First-principles data

Crystal & System & Theory & Remark & Mixing enthalpy ΔH$_{mix}$ with respect to MoSe$_2$ and MoS$_2$ in the same 2D structure [meV per atom] \\
\hline
Mo$_3$Se$_2$S$_4$ & 2D slab & hybrid DFT (HSE06) & doubtful: it includes the strain energy of another functional's geometry & -2.164 \\